First-principles data

low-density a-InGaZnO4 (ρ = 4.75 g/cm³), Zn atom (bonded to 5 O at 1.95 to 2.13 Å), undefected host, quenched structure no. 1; HSE06 on r2SCAN geometries (remark: such values missed their lab check; a learned potential made the glass); zinc-67 quadrupolar coupling C_Q 18.8 MHz
a-In–Ga–Zn–O with cation ratio In:Ga:Zn = 1:3:2, In atom (bonded to 5 O at 2.06 to 2.31 Å), undefected host, quenched structure no. 4; r2SCAN (remark: such values missed their lab check, which had only other elements; a learned potential made the glass; the sign means little, as η is near 1); indium-115 quadrupolar coupling C_Q -180 MHz; asymmetry parameter η of the electric field gradient tensor 0.92
H-terminated Si(110) except at the reaction site, reaction SiH2CH3* → SiH* + CH4(g) (elimination from an adsorbed fragment; the group's CH3 leaves with one of its own H atoms) at two bonded surface atoms (Si-SiH2CH3 and Si-H), lateral cell area of 1.25 nm²; ωB97M-V//r2SCAN+rVV10 (remark: not checked against measurements); ΔE to the non-interacting products (reaction energy) 2.00 eV; energy of reaction to the adsorbed products (desorption not included) 1.82 eV; E_des (product) 0.18 eV
CH adsorbed on the Ir(111) surface precovered with 16.5 × 10^14 Si atoms/cm², lateral cell area: 1.03 nm²; rev-vdW-DF2 (remark: the surface itself rearranges; the layer rearranges into a lower form than its reference; the layer has a lower arrangement that the search missed; the layer is metastable); adsorbate net charge from Bader charge analysis -1.96 e; change in surface work function after adsorption -0.17 eV; largest harmonic frequency of the adsorbed species 2993 cm^-1